First-principles data

## NTi [Fm-3m], Cr dopant at an Ti lattice site, cation-plane coherent TB on (111),
RPBE on r²SCAN geometries results
remark: not checked against measurements; this method finds another magnetic state
segregation energy at the site closest to the fault plane (negative = bound): 0.337 eV
minimum segregation energy among sites near the fault, negative if attractive: -0.028 eV

## Ni in place of one Si atom in the top plane of the Co/Si-terminated CoSi(100) surface
rev-vdW-DF2 results
remark: this method missed its lab check on pure metals; magnetic, but relaxed without spin
E_seg (vs. equivalent site 4.4 Å deep, negative when this site is preferred): 0.16 eV

## InN [P63mc], As solute atom at an N lattice site near the I2 SF on (0001), charge state 0
r2SCAN results
remark: not checked against measurements
segregation energy at the site closest to the fault plane (negative = bound): -0.145 eV
change in fault energy per 1% of sites, estimated for a dilute random solid solution: -1.9 mJ/m²

## AlAs [F-43m], substitutional Si on the As site at the (111) intrinsic stacking fault, charge state -1
HSE06 on r²SCAN geometries results
remark: not checked against measurements
dopant segregation energy at the site closest to the fault plane, taken from the side of the polar fault with the lower dopant energy, negative values meaning segregation is favored: 0.022 eV
dopant segregation energy at the most favorable site near the fault, taken from the side of the polar fault with the lower dopant energy, negative values meaning segregation is favored: -0.004 eV

## CSi [P63mc], substitutional Hf on the Si site at the (6,2) double Shockley stacking fault on the (0001) plane, polytype 4H, Zhdanov numbers along the outward normal of the Si face, net charge 0
r²SCAN (VASP) results
remark: not checked against measurements
segregation energy at the site closest to the fault plane (relative to the bulk cubic site, negative if bound): 0.201 eV
ΔE_seg (most stable site near the fault vs. bulk cubic site, < 0 if bound): 0.194 eV

## AsGa [F-43m], substitutional B on the Ga site at the (111) intrinsic stacking fault, charge state 0
r²SCAN (VASP) results
remark: not checked against measurements
segregation energy at the site closest to the fault plane (negative = bound): 0.041 eV
minimum segregation energy among sites near the fault, negative if attractive: -0.007 eV

## Si [Fd-3m], C on Si's site at the coherent twin boundary on (111), charge 0
HSE06 on r²SCAN geometries (VASP) results
remark: not checked against measurements
segregation energy at the site closest to the fault plane (negative = bound): 0.037 eV
minimum segregation energy among sites near the fault, negative if attractive: -0.003 eV

## Cu [Fm-3m], Ta_Cu at the (111) extrinsic stacking fault
PBEsol on r²SCAN geometries results
remark: not checked against measurements
segregation energy at the site closest to the fault plane (negative = bound): -0.038 eV